Computed values

2H ε-GaSe, Ga vacancy (VGa), site 2g at 0 0 0.08
functional: r²SCAN+rVV10 with HSE06 band edges
remark: further charges may be stable
emission linewidth at 300 K for hole capture by the -2 charge state: 0.31 eV

Co2YB2 [I4/mmm, no. 139], neutral Co vacancy (VCo), Co-rich
functional: DFT-r2SCAN
formation energy without structural relaxation: 3.39 eV
variation of the total magnetic moment: 0.0 μ_B

diamond cubic Si [Fd-3m], N on Si's site next to interstitial N
functional: DFT-HSE06
Eb (positive means attraction) for EF at the VBM: 1.33 eV
Eb (positive means attraction) for EF at midgap: 2.30 eV
Eb (positive means attraction) for EF at the CBM: 1.80 eV
Eb (positive means attraction) for neutral defects: 2.30 eV

diamond (C), N–N complex (NC–NC)
functional: DFT-HSE06
Eb (positive means attraction) for N_C[0] + N_C[+] ⇌ (N_C-N_C)[+]: 1.76 eV
Eb (positive means attraction) for N_C[0] + N_C[0] ⇌ (N_C-N_C)[0]: 3.97 eV

SnBa2 [Fm-3m, no. 225], Ba_i migration, ion charge: 2, path: the easiest
functional: HSE06 on a learned potential's paths
migration barrier: 0.43 eV

AlGaTe3 [Cc, no. 9], Si incorporated on the Ga sublattice (SiGa)
functional: DFT-HSE06
ε(-/+) − Ev: 1.11 eV
Ec − ε(-/+): 0.29 eV

Al4CdAs4Se [R3m, no. 160], Al vacancy (VAl), site 3a at 0 0 0.59, in the growth that favours it most
functional: r²SCAN with HSE06 band edges
remark: further charges may be stable
E_form (EF at midgap): 2.30 eV

CuSb2F12 [P-1, no. 2], (010) surface plane, terminated by a half-occupied layer of Cu, with 6 F beneath
functional: r²SCAN+rVV10
γ_surf: 0.4 J m-2

Mn3BaO6 [C2/m, no. 12], (110) surface plane, BaO-terminated, with 2 O beneath
functional: DFT-r2SCAN
displacement of surface barium atoms away from the middle of the slab: -0.11 Å
displacement of surface oxygen atoms away from the middle of the slab: -0.21 Å

Li4SeO5 [C2/c, no. 15], H interstitial defect (H_i)
functional: r²SCAN with HSE06 band edges
emission linewidth at 300 K for hole capture by the 0 charge state: 0.87 eV

AlGaN2 [Pmc21, no. 26], C incorporated on the N sublattice (CN), site 2a at 0 0.17 0.39
functional: r²SCAN with HSE06 band edges
no. of unpaired e⁻ (charge +1): 2
no. of unpaired e⁻ (charge 0): 1
no. of unpaired e⁻ (charge -1): 0.00

BN [F-43m], vacancy of N next to interstitial H
functional: DFT-HSE06
remark: v_N–H_i(-1) can rearrange into a lower defect; v_N–H_i can rearrange into a lower defect; v_N can rearrange into a lower defect
Eb (positive means attraction) for EF at the CBM: 3.05 eV